Computed values

InAl<sub>2</sub>As<sub>3</sub> (space group P3m1, trigonal)
functional: RPBE
Voigt–Reuss–Hill shear modulus: 33.65 GPa
Young's modulus (Voigt–Reuss–Hill average): 84.22 GPa
second-order elastic constant C<sub>11</sub>: 106.6 GPa
second-order elastic constant C<sub>12</sub>: 33.93 GPa
second-order elastic constant C<sub>13</sub>: 27.84 GPa

PdNi<sub>3</sub>Ge<sub>4</sub> (space group Pm, monoclinic)
functional: MACE-MPA-0 (machine-learned potential)
Voigt–Reuss–Hill shear modulus: 48.27 GPa
Young's modulus (Voigt–Reuss–Hill average): 127.7 GPa